| Compound | Space group | System | Functional | Remark | Result |
|---|---|---|---|---|---|
| clean W(110) | - | Co atom (bonded to 7 C, and to W of the surface) of intact adsorbed CoCp(CO)2, areal coverage of 0.88 per square nanometer | RPBE ΔSCF on r2SCAN+rVV10 geometries | not checked against measurements; at best metastable, as a reacted form is lower; less sure for a transition metal in a compound | core-level Co 2p3/2 binding-energy shift (relative to Co bonded to 7 C in gaseous CoCp(CO)2, after adding the adsorbate-free surface's work function) -2.38 eV |
| bare Ta(110) | - | N atom (bonded to 5 Ta of the surface) of adsorbed atomic N, coverage 0.81 per nm² | r2SCAN ΔSCF on r2SCAN+rVV10 geometries | - | EB(N 1s) (EF = 0, calibrated to one experimental line) 397.08 eV |
| Ga-Zn-O in the amorphous phase (Ga:Zn at. ratio 2:1) | - | O atom (bonded to 1 Ga and 3 Zn; to 1 Ga and 2 Zn without the defect; 2.77 Å from the defect) at an O vacancy with one H 4.1 Å away (charge -1; as H on metal; the missing O was bonded to 2 Ga and 1 Zn; the metals nearest to the vacant site are Zn at 1.3 Å, Ga at 1.4 Å, Ga at 2.5 Å, Ga at 3.3 Å and Ga at 3.7 Å) | HSE06 on r2SCAN geometries | such values missed their lab check; a learned potential made the glass; metals trap two of the electrons; includes a lasting rearrangement of the glass | ¹⁷O quadrupole coupling C_Q (eQV_zz/h) 4.09 MHz |
| Si on C's site near the interface of SiO2 on 4H-SiC(1-100) | - | 2.1 Å into the 4H-SiC from interface 2, at a site bonded to 4 Si | hybrid DFT (HSE06) | one site in one model; one charge is only metastable; includes a wider rearrangement of the stack; its depth differs with its charge; this method missed its lab check; includes rebonding | E_vert(+3 → +2) − EV in 4H-SiC 0.68 eV; lattice relaxation energy following the vertical +3 → +2 transition 0.76 eV; E_vert(+2 → +3) − EV in 4H-SiC -0.26 eV; lattice relaxation energy following the vertical +2 → +3 transition 0.18 eV; mass-weighted structural difference between the equilibrium geometries in charge states +3 and +2 3.2 amu^½ Å |
| bilayer of ZrSSe (S-Zr-Se from the bottom) on ZrSe2 in AbC BaC stacking | - | sites labeled bottom to top, uppercase for anions and lowercase for cations, strained to the same lattice parameter | HSE06 on r2SCAN+rVV10 geometries | not checked against measurements | theoretical band gap 1.1 eV |
| bare rutile-phase TiO2(110) slab | - | reaction Ti(acnac)2* + Hacnac(g) → Ti(acnac)3* + H* (on O) (acnac = 4-iminopent-2-en-2-olate) at a top Ti atom (originally bonded to 5 O), A = 1.15 nm² per surface cell | rev-vdW-DF2//r2SCAN+rVV10 | not checked against measurements; a state may be metastable; crowded by its periodic images; sensitive to the slab's thickness | ΔE_uptake of the ligand -0.42 eV |
| Pca21 Hf0.5Zr0.5O2 with N replacing 3.12% of the anions and F replacing 3.12% of the anions | - | zero stress, single Hf16Zr16O60N2F2 SQS, lowest-energy unconstrained switching path found, 32 f.u. reversed | DFT (r2SCAN) | not checked against measurements | activation barrier for ferroelectric switching 62.2 meV per formula unit |
| InGaZnO4 | P2/m | Li on Zn's site next to Zn on Ga's site, Ga and Zn ordered in rows, charge +1, spin 3/2, about C1 symmetry | DD-PBE0 on HSE06 geometries | - | combined contribution of all gallium atoms to the net spin magnetisation -0.04 electrons; combined contribution of all indium atoms to the net spin magnetisation -0.01 electrons; combined contribution of all lithium atoms to the net spin magnetisation -0.01 electrons; combined contribution of all oxygen atoms to the net spin magnetisation 3.03 electrons; combined contribution of all zinc atoms to the net spin magnetisation 0.03 electrons |
| aminated monoclinic HfO2(001) slab with 3.8 NH2 and 3.8 OH per nm², both in bridge sites | - | surface Hf atom (bonded to 6 O and N, and to F of the adsorbate; 1.5 Å below the adsorbate-free surface's top heavy atom) beside intact adsorbed BF3, areal coverage of 0.95 per square nanometer | PBEsol ΔSCF on r2SCAN+rVV10 geometries | its lab check passed, but had no case like this; the surface is metastable, as it has a lower form; its calibration, in a metal, may not carry over; less sure for a transition metal in a compound | Hf 4f7/2 binding energy (referenced to the vacuum level of the adsorbate-free surface, calibrated to one measured line) 20.78 eV |
| amorphous InGaZnO_x (In/Ga/Zn molar ratio 1/2/1) | - | Zn atom (bonded to 4 O; 3.53 Å from the defect) at an O vacancy holding one H (charge +1; as H on metal; the missing O was bonded to 1 In, 1 Ga and 1 Zn; nearest metals Ga at 1.8 Å, Zn at 2.3 Å, In at 2.6 Å, Ga at 3.2 Å and Zn at 3.3 Å) | DFT (r2SCAN) | not checked against measurements; a learned potential made the glass; without the cell's charged background, about 0.2 eV higher per unit of positive charge; with the core hole its sign may differ | initial-state Zn 1s core-level binding energy shift relative to the Zn average in the defect-free film 0.03 eV; defect-induced initial-state shift in the Zn 1s binding energy of the same atom -0.03 eV |
| antiparallel bilayer of CdI2-type ZnBr2 on ZrSe2 with AbC BaC stacking | - | sites labeled bottom to top, uppercase for anions and lowercase for cations, strained to the same lattice parameter | HSE06 on r2SCAN+rVV10 geometries | not checked against measurements | theoretical band gap 1.1 eV |
| CF2 adsorbed on H-terminated Ge(110), with one H on each top Ge atom | - | intact molecule, surface coverage 0.74 nm^-2 | r2SCAN+rVV10 | at best metastable, as a reacted form is lower in r2SCAN+rVV10 | shortest interfacial C-H bond, adsorbate C to substrate H 1.23 Å; largest C-F bond length change, adsorbed minus free molecule 0.031 Å |